Simulation summary

compound  space group  system  theory  remark  result
Ca6Se3TeS2  C2/m  -  mBJ  doubtful  me* 0.47 m₀
SnZrBa2O6  Fm-3m  -  rigid-ion Morse (force field)  doubtful: the cell and its end members may not have kept one structure  enthalpy of mixing ΔH_mix from the I4/mcm end members BaZrO3 and BaSnO3 -0.746 meV/atom
Al2ScN3  I-4m2  -2.25% uniaxial strain along [100]  GGA-PBEsol  -  softest optical mode frequency at q = 0 (negative if unstable) 193.1 1/cm; directionally averaged lattice thermal conductivity κL at 300 K 90.12 W m-1 K-1; κ_lat ⊥ c at 300 K 113.0 W m-1 K-1; average lattice thermal conductivity of the isotopically pure crystal at 300 K 90.18 W m-1 K-1
AlInO3  R-3  -  GGA-PBEsol  without LO-TO splitting  highest Γ-point phonon frequency 666 1/cm